Computed values

With DFT-PBEsol, we obtain for Zn diffusion along the coincidence interface of Cu(111) with C-terminated 3C-SiC(-1-1-1) (13:9 surface unit cells, twist angle 13.9°, in-plane strain in SiC of -1.4% and -1.4%) (remark: the same calculation in r2SCAN missed its lab check; an idealized interface) an energy penalty for substitutional occupancy by Zn relative to its most stable state there of 0.00 eV and an E(Zn_Cu + V_Cu pair) − E(most stable Zn state there) of 0.54 eV.
With DFT-PBEsol, we obtain for Zn diffusion along the coincidence interface of Mo(001) with TiN(001) (8:9 surface unit cells, twist angle 45°, in-plane strain in TiN of -0.7% and -0.7%) (remark: the same calculation in r2SCAN missed its lab check; an idealized interface) an energy penalty for substitutional occupancy by Zn relative to its most stable state there of 0.00 eV.